According to optPBE-vdW, Hg_Ga (site 1 of 3) in Y₂RhNi₃Ga₄ (#21) (substitution level 1/12) has a density of states within about 0.4 eV of the Fermi energy of 0.630 states/eV per atom.

At the r2SCAN+SOC level, AlPt27Pd4 (Pm-3m) shows a density of states within about 0.4 eV of the Fermi energy of 1.244 states/eV per atom.

According to BLYP, v_Ni[0] in VNi (#129) (32-site supercell) has a density of states within about 0.4 eV of the Fermi energy of 1.005 states/eV per atom.

At the optB88-vdW level, a neutral Ti vacancy in TiTa3Nb2C3 (P3m1) (36-atom cell) shows a density of states within about 0.4 eV of the Fermi energy of 0.502 states/eV per atom.

According to N12, Ge_Ga in ScRu₂Ga₂ (#127) (substitution level 1/12) has a density of states within about 0.4 eV of the Fermi energy of 0.466 states/eV per atom.

At the BEEF-vdW level, BaSrCaLaTe₄ (#10) shows a density of states within about 0.4 eV of the Fermi energy of 1.225 states/eV per atom and a mixing enthalpy with respect to P2/m Ba₂CaLaTe₄ and P2/m Sr₂CaLaTe₄ of 5.353 meV/atom.

According to optB86b-vdW, a neutral B interstitial in HfTi2AlN (Cmcm) (30-atom cell) has a density of states within about 0.4 eV of the Fermi energy of 0.565 states/eV per atom.

According to DFT-r2SCAN, Sn_Ni (6-fold site) in GdNi₇O₁₂ (#204) (substitution level 1/14) has a density of states within about 0.4 eV of the Fermi energy of 0.351 states/eV per atom, a DOS spin polarization near E_F of -16.03 %, a net spin magnetic moment per cell of 26.27 Bohr magnetons and a largest on-site spin moment of 6.753 Bohr magnetons.

According to DFT-PBEsol, Bi substituting for Sn (9-fold site) in Y3NiSn5 (P31m) (1 in 15) has a density of states within about 0.4 eV of the Fermi energy of 0.600 states/eV per atom.

According to TM, B₃N₂As (#156) has a density of states within about 0.4 eV of the Fermi energy of 0.085 states/eV per atom.

According to BEEF-vdW, Sc₂Pt₈As (#123) has a density of states within about 0.4 eV of the Fermi energy of 0.426 states/eV per atom.

At the OFR2 level, NbVMo₆ (#38) shows a density of states within about 0.4 eV of the Fermi energy of 0.534 states/eV per atom.